Q: What does PBEsol give for MoNiF₆ in R-3?
A: The ΔHf is -2.1 eV atom⁻¹.

Q: What does M08-HX give for P₄SeS in P-1?
A: The computed band gap is 2.4 eV.

Q: What does PBEsol give for γ-MoC in P-6m2?
A: The elastic stiffness constant C33 is 901.9 GPa, the elastic stiffness constant C44 is 273.5 GPa, the highest Gamma-point phonon wavenumber of the calculated cell is 635.3 cm^-1, the Poisson's ratio (Voigt–Reuss–Hill average) is 0.218, the polycrystalline P-wave velocity is 9.029 km/s and the transverse acoustic velocity vT in polycrystalline form is 5.422 km/s.
As measured, MoC (hexagonal) has a Poisson's ratio of 0.204.

Q: What does vdW-DF3-opt2 give for Zn₂ZrHf in P4mm?
A: The volume is 18 Å³ per atom.

Task: estimate the PBEsol result for LiAu₃Y₄ in P4/mmm (remark: without LO-TO splitting).
Answer: highest-frequency Γ mode without LO–TO splitting 329 cm^-1

Task: estimate the PBEsol result for Mg3Cd2ZnSe6 in P3m1 (remark: doubtful).
Answer: mean high-frequency relative permittivity 6.043, mean phonon thermal conductivity κph at a temperature of 300 K 4.920 W m⁻¹ K⁻¹, κL perpendicular to c at room temperature 5.966 W m⁻¹ K⁻¹, c-axis lattice thermal conductivity at room temperature 2.828 W m⁻¹ K⁻¹, Tr(κL)/3 at room temperature with zero isotopic mass variance 5.080 W m⁻¹ K⁻¹ and mean long-wavelength refractive index 2.458

Q: What does PBEsol give for HgAg₂GeS₂Te₂ in C2 (under uniaxial strain of -3% in the [010] direction)?
A: The strain energy per atom is 1.729 meV atom⁻¹ and the tension-positive uniaxial stress is -0.678 GPa.

Q: What does PBEsol give for Al₃CuTi₂ in R-3m (+2.25% biaxial strain in (11-20), no Poisson relaxation)?
A: The density of states N(E) averaged over approximately EF ± 0.2 eV is 0.948 states/eV per atom, the DOS spin polarization near EF is -8.02 %, the largest single-site spin moment (m_max) is 0.222 μB, the strain energy per atom is 14.46 meV atom⁻¹ and the direction-averaged in-plane stress σip (positive for tension) is 6.584 GPa.

Task: estimate the HSE06 result for Sc₃CdO in Pm-3m.
Answer: frequency of the lowest Γ-point optical mode (negative values denote imaginary frequencies) 146.2 cm^-1

Task: estimate the HSE06 result for NiMnTaTi in F-43m (remark: doubtful: a missing or small moment may come from starting with too little spin, or none).
Answer: bulk modulus 215 GPa

Q: What does r2SCAN+SOC give for AlZnMgBa₂ in Cm?
A: The volume is 32 Å³ per atom.

Q: What does LDA give for Li₅KF₆ in C2/m (remark: doubtful)?
A: The harmonic mean of the directional hole effective masses is 4.042 m₀.

Q: What does r2SCAN give for Ta2CN in Amm2?
A: The computed band gap is 0.0 eV.

Q: What does GAM give for AlRbSbH in P3m1?
A: The volume is 28 Å³ per atom.

Task: estimate the HSE03 result for Rh₉Ta₂Zr in P-3m1 (under uniaxial strain of +1% in the [11-20] direction).
Answer: computed band gap 0.0 eV

Q: What does HSE06 give for Hf4SbC2As in P-6m2?
A: The density of states N(E) averaged over approximately EF ± 0.2 eV is 0.428 states/eV per atom.